DFT results

HSE06 run on praseodymium oxytelluride (space group I4/mmm) finished: max. atomic spin moment m_s = 1.892 Bohr magnetons
HSE06 run on ScIn₂GaO₆ (space group Cm), neutral interstitial hydrogen atom (Hᵢ), pure-element reservoirs, 30-atom supercell (remark: doubtful: it includes the strain energy of another functional's geometry) finished: E_f = 0.97 eV
HISS run on MgZnTe2 (space group Pna21), (010) surface, 17.7 Å film finished: calculated E_g^dir = 3.352 eV
r²SCAN-L run on Mg14GaSn (space group P4/mmm) finished: mean density of states in a window of roughly ±0.4 eV centred on E_F = 0.405 states/eV per atom